Calculated properties

| formula | symmetry | system | lab value | functional | remark | surface energy [J/m²] |
|---|---|---|---|---|---|---|
| In3NPSb | P3m1 | (11-20) surface, 6.1 Å film | - | r²SCAN | doubtful: it includes the strain energy of another functional's geometry | 0.4 |
| N-melilite La2Si3N4O3(100) slab | - | d_slab = 3.9 Å | - | r²SCAN | doubtful: it includes the strain energy of another functional's geometry | 1.7 |
| Zr3RhCu2(100) slab | Cmmm | d_slab = 6.8 Å | - | PBEsol | - | 1.8 |
| MgSiO3(001) slab | C2/m | d_slab = 5.5 Å | - | rigid-ion Morse (force field) | - | 1.4 |
| In2GaAlAs3P(010) slab | Cm | d_slab = 4.1 Å | - | PBEsol | - | 0.5 |
| ZrO2(100) slab | P42/nmc | d_slab = 5.4 Å | ZrO2 (tetragonal, P42/nmc): mean surface energy = 0.9 J/m² (powder, nanostructure, surface enthalpy, nanocrystalline, area from XRD crystallite size, oxide melt solution calorimetry) | PBE | - | 1.6 |
| LiNiO2 | C2/m | (100) surface, 7.2 Å film | - | PET-OMat-S (machine-learned potential) | - | 1.2 |
| ScNbInC(10-10) slab | P63mc | d_slab = 14.1 Å | - | r²SCAN | doubtful: it includes the strain energy of another functional's geometry | 2.2 |